Computed values

Compound  System  Theory  Remark  log₁₀ of the forward reaction rate (s⁻¹) including zero-point energy at 125 °C  log₁₀ of the forward reaction rate (s⁻¹) including zero-point energy at 400 °C  log10 k_−1 (k_−1 in s⁻¹, reverse step, ZPE-corrected) at 125 °C  log10 k_−1 (k_−1 in s⁻¹, reverse step, ZPE-corrected) at 400 °C
regular O atom near the interface of SiO2 on 4H-SiC(1-100)  1.3 Å into the amorphous SiO2 from interface 2, total charge +1, reaction: H in a bond of the channel → H on the interface's O  HISS + transition-state theory with a kT/h prefactor  one path at one site in one model; the bonds that change differ from those named; not checked against measurements  1.0  6.1  -9.2  0.1